Calculated properties

Calculations on SF<sub>6</sub> adsorbed on Si(111)-(1×1)-H with monolayer H termination of the top Si atoms (adsorbed without dissociation, 0.87/nm²) with RPBE-D3//r²SCAN+rVV10 (remark: not checked against measurements) yield an adsorption energy (negative if bound) of -0.15 eV.
Calculations on MoO<sub>2</sub>Cl<sub>2</sub> on Mo(321) with 7.2 preadsorbed CH<sub>3</sub> per nm² (1.11 nm² surface supercell) with rev-vdW-DF2 (remark: this method missed its lab check on clean surfaces; the layer rearranges into a higher form than its reference, and a lower one may exist; the search may have missed a lower arrangement of the layer) yield an adsorption energy (negative if bound) of -3.77 eV.
Calculations on iPrOH adsorbed on hydroxylated hexagonal La2O3(0001), with 10.0 OH per nm² (adsorbed without dissociation, 0.83/nm²) with r²SCAN+rVV10 (remark: not checked against measurements; one of several forms of this termination; the surface is metastable, as it has a lower form) yield an adsorption energy (negative if bound) of -1.19 eV.
Calculations on H<sub>2</sub>S adsorbed on amorphous SiO<sub>2</sub> (OSiMe3: 2.1 nm⁻², OH: 2.1 nm⁻²) (adsorbed without dissociation, 0.69/nm²) with RPBE-D3//r²SCAN+rVV10 (remark: not checked against measurements; one small patch, and a learned potential made the glass; the surface is metastable, as it has a lower form) yield an adsorption energy (negative if bound) of -0.36 eV.
With rev-vdW-DF2, we obtain for EtNH2 adsorbed on Ir(111), with a quarter layer of O in fcc hollows (2×2) (coverage 0.98 per nm², intact) (remark: not checked against measurements) an adsorption energy (negative if bound) of -1.77 eV.
With r²SCAN+rVV10, we obtain for AlMe2Cl adsorbed on hydroxylated α-Al2O3(1-102), with 4.1 terminal OH and 4.1 bridging OH per nm² (adsorbed without dissociation, 0.82/nm²) (remark: not checked against measurements; counts from the monomer, though the vapour can be largely dimers) an adsorption energy (negative if bound) of -2.42 eV.
Calculations on HfCp(NMe2)3 adsorbed on bare monoclinic ZrO2(-111) (adsorbed without dissociation, 0.75/nm²) with rev-vdW-DF2//r²SCAN+rVV10 (remark: not checked against measurements) yield an adsorption energy (negative if bound) of -2.08 eV.
With rev-vdW-DF2//r²SCAN+rVV10, we obtain for CH<sub>2</sub>/a-HfO<sub>2</sub> with 6.7 surface OH groups per nm² (adsorbed without dissociation, 0.84/nm²) (remark: not checked against measurements; one small patch, and a learned potential made the glass; at best metastable, as a reacted form is lower in r2SCAN+rVV10; a bond of the surface opens) an adsorption energy (negative if bound) of -2.58 eV.
Calculations on EtCOOH adsorbed on bare Cu2O(111) (coverage 0.81 per nm², intact) with rev-vdW-DF2//r²SCAN+rVV10 yield an adsorption energy (negative if bound) of -1.47 eV.
With RPBE//rev-vdW-DF2, we obtain for Al(C<sub>2</sub>H<sub>5</sub>)<sub>2</sub>Cl on Al/Co-terminated CoAl(110) (remark: the same calculation in rev-vdW-DF2 missed its lab check) an adsorption energy (negative if bound) of -0.40 eV and a formation energy (against Al(s), CH4(g), HCl(g) and H2(g)) of 1.74 eV.
Calculations on Si<sub>2</sub>Cl<sub>6</sub> on β-Si<sub>3</sub>N<sub>4</sub>(0001) with surface coverages of 6.0 OH/nm² and 6.0 NH/nm² (adsorbed without dissociation, 0.67/nm²) with RPBE-D3//r²SCAN+rVV10 (remark: not checked against measurements; partly dissociated, with a bond stretched by over 18%; the surface is metastable, as it has a lower form; a bond of the surface opens) yield an adsorption energy (negative if bound) of -0.51 eV.
With ωB97M-V//r²SCAN+rVV10, we obtain for InCp adsorbed on fluorinated bixbyite In2O3(111), with 10.1 F per nm² (adsorbed without dissociation, 0.56/nm²) (remark: not checked against measurements; one of several forms of this termination; a bond of the surface opens) an adsorption energy (negative if bound) of -1.45 eV.
With RPBE//rev-vdW-DF2, we obtain for SiHI3 adsorbed on Si-terminated Mo3Si(110) (remark: the same calculation in rev-vdW-DF2 missed its lab check) an adsorption energy (negative if bound) of -0.71 eV and a formation energy (against HI(g), SiH4(g) and H2(g)) of -2.52 eV.
With r²SCAN+rVV10, we obtain for tBuNH2 adsorbed on a free monolayer of MoS2 (coverage 0.72 per nm², intact) (remark: not checked against measurements) an adsorption energy (negative if bound) of -0.38 eV.
With ωB97M-V//r²SCAN+rVV10, we obtain for ZrCl4 adsorbed on bare anatase TiO2(101) (coverage 0.86 per nm², intact) (remark: not checked against measurements) an adsorption energy (negative if bound) of -2.76 eV.
Calculations on EtCOOH adsorbed on bare TiN(100) (coverage 0.86 per nm², intact) with vdW-DF2 (remark: the same calculation in r2SCAN+rVV10 missed its lab check; at best metastable, as a reacted form is lower in r2SCAN+rVV10) yield an adsorption energy (negative if bound) of -0.94 eV.
Calculations on Si<sub>2</sub>Cl<sub>6</sub> adsorbate on a fluorinated wurtzite-type ZnO(10-10) slab, 11.9 F atoms/nm² (adsorbed without dissociation, 0.75/nm²) with HSE06-D3//r²SCAN+rVV10 (remark: not checked against measurements; the surface is metastable, as it has a lower form; at best metastable, as a reacted form is lower in r2SCAN+rVV10) yield an adsorption energy (negative if bound) of -0.79 eV.
With r²SCAN+rVV10//rev-vdW-DF2, we obtain for SiH<sub>2</sub>I<sub>2</sub> adsorbate on PtSi(011) with Si termination, indexed with axes b < a < c (remark: the same calculation in rev-vdW-DF2 missed its lab check) an adsorption energy (negative if bound) of -0.65 eV and a formation energy (against HI(g), SiH4(g) and H2(g)) of -2.05 eV.
Calculations on CH<sub>2</sub>CO adsorbed on the Rh(111) surface with RPBE//rev-vdW-DF2 (remark: the same calculation in rev-vdW-DF2 missed its lab check) yield an adsorption energy (negative if bound) of -0.81 eV and a formation energy (against CH4(g), H2O(g) and H2(g)) of 3.14 eV.
With rev-vdW-DF2, we obtain for CuI* on Al-terminated θ-CuAl<sub>2</sub>(001) (remark: this method missed its lab check) an adsorption energy (negative if bound) of -3.19 eV and a formation energy (against Cu(s), HI(g) and H2(g)) of -1.53 eV.
Calculations on CH<sub>3</sub> on unpassivated, bare Ru(0001) (adsorbed without dissociation, 0.99/nm²) with vdW-DF2 (remark: the same calculation in r2SCAN+rVV10 missed its lab check) yield an adsorption energy (negative if bound) of -1.64 eV.
Calculations on Ru(acac)3 adsorbed on Al-terminated RuAl(100) precovered with 1.2 acac per nm² (1.61 nm² cell, acac: acetylacetonate) with r²SCAN+rVV10//rev-vdW-DF2 (remark: the same calculation in rev-vdW-DF2 missed its lab check on clean surfaces) yield an adsorption energy (negative if bound) of -3.74 eV and a change in adsorption energy from the clean surface (positive if weaker) of -0.32 eV.
With rev-vdW-DF2, we obtain for Si<sub>2</sub>H<sub>6</sub>* on Si-terminated t-WSi<sub>2</sub>(112) (remark: this method missed its lab check) an adsorption energy (negative if bound) of -0.39 eV and a formation energy (against SiH4(g) and H2(g)) of -0.28 eV.
Calculations on MoOCl<sub>4</sub> on the (100)-(2×1) face of diamond with one H per dimer atom (adsorbed without dissociation, 0.99/nm²) with r²SCAN+rVV10 (remark: not checked against measurements; the gap nearly closes, so it's sensitive to the cell and method) yield an adsorption energy (negative if bound) of -0.93 eV.
With RPBE-D3//r²SCAN+rVV10, we obtain for Ti(NMe2)4 adsorbed on amorphous InGaZnO4 with 6.9 OH per nm² (adsorbed without dissociation, 0.86/nm²) (remark: not checked against measurements; one small patch, and a learned potential made the glass; the surface is metastable, as it has a lower form) an adsorption energy (negative if bound) of -2.02 eV.
Calculations on adsorbed HF on silicon-terminated MoSi<sub>2</sub>(10-11) (hexagonal polymorph) with RPBE//rev-vdW-DF2 (remark: the same calculation in rev-vdW-DF2 missed its lab check) yield an adsorption energy (negative if bound) of -0.07 eV.
Calculations on MoO<sub>2</sub>Cl<sub>2</sub>/α-MoO<sub>3</sub>(010) (clean surface) (adsorbed without dissociation, 0.77/nm²) with r²SCAN+rVV10 (remark: not checked against measurements) yield an adsorption energy (negative if bound) of -0.52 eV.
With vdW-DF2, we obtain for dicobalt hexacarbonyl tert-butylacetylene adsorbed on bare CoSi2(111), ending in a Si-Co-Si trilayer (coverage 0.91 per nm², intact) (remark: not checked against measurements) an adsorption energy (negative if bound) of -0.83 eV.
With r²SCAN+rVV10//rev-vdW-DF2, we obtain for CH3 adsorbed on Al/Ni-terminated NiAl(110) precovered with 8.5 CH3 per nm² (0.94 nm² surface supercell) (remark: the same calculation in rev-vdW-DF2 missed its lab check on clean surfaces) an adsorption energy (negative if bound) of -0.72 eV and a change in adsorption energy from the clean surface (positive if weaker) of 0.97 eV.
Calculations on HBr adsorbed on Si0.5Ge0.5(100), with OH on each dimer's Si and H on its Ge, on alternate sides of the row (coverage 0.82 per nm², intact) with rev-vdW-DF2//r²SCAN+rVV10 (remark: not checked against measurements; one random arrangement of the alloy) yield an adsorption energy (negative if bound) of -0.45 eV.
With rev-vdW-DF2, we obtain for adsorbed RhF<sub>4</sub> on the Si-terminated (011) surface of MnP-type RhSi (axis convention b < a < c) (remark: this method missed its lab check) an adsorption energy (negative if bound) of -5.87 eV and a formation energy (against Rh(s), HF(g) and H2(g)) of -0.83 eV.
With r²SCAN+rVV10//rev-vdW-DF2, we obtain for CH<sub>3</sub>Br on the Si-terminated C49-TiSi<sub>2</sub>(021) surface (a < c < b) (remark: the same calculation in rev-vdW-DF2 missed its lab check) an adsorption energy (negative if bound) of -0.38 eV and a formation energy (against CH4(g), HBr(g) and H2(g)) of 0.47 eV.